Within r2SCAN, from the Fermi surface, La$_3$Cu$_4$ (space group Cmcm) is found to have an average plasma frequency of 2.85 eV.
Within r2SCAN, from the Fermi surface, Lu$_2$OsIr$_3$ (space group P6$_3$/mmc) is found to have an average plasma frequency of 3.65 eV.
Within r2SCAN, from the Fermi surface, Ni$_3$IrGe$_4$ (space group Pm) is found to have an average plasma frequency of 3.63 eV.
Heusler Co$_2$MnSn was studied in r2SCAN, from the Fermi surface, where its average plasma frequency equals 5.20 eV.
MnIr$_3$Al$_4$ (space group Pmmm) was studied in r2SCAN, from the Fermi surface, where its average plasma frequency equals 4.29 eV.
Within r2SCAN, from the Fermi surface, breithauptite (nickel antimonide) (space group P6$_3$/mmc) is found to have an average plasma frequency of 6.46 eV.
ReNi (space group Pm$\bar{3}$m) was studied in r2SCAN, from the Fermi surface, where its average plasma frequency equals 7.08 eV.
Sc$_2$Rh$_3$In (space group R$\bar{3}$m) was studied in r2SCAN, from the Fermi surface, where its average plasma frequency equals 3.93 eV.
Within r2SCAN, from the Fermi surface, Li$_2$La$_3$Al$_9$ (space group Immm) is found to have an average plasma frequency of 2.94 eV.
Within r2SCAN, from the Fermi surface, MnCoAl$_5$ (space group P4/mmm) is found to have an average plasma frequency of 5.13 eV.
Within r2SCAN, from the Fermi surface, ZrFeCo (space group Imma) is found to have an average plasma frequency of 3.49 eV.
ordered Hf$_{0.5}$Ti$_{0.5}$Al$_3$ (space group P4/mmm) was studied in r2SCAN, from the Fermi surface, where its average plasma frequency equals 4.45 eV.